First-principles data

compound & space group & method & remark & ΔE_mix vs. Fm-3m Al and Fm-3m In [meV atom⁻¹] \\
\hline
InAl & P4/mmm, #123 & DFT (r2SCAN) & doubtful: it includes the strain energy of another functional's geometry & 202.6 \\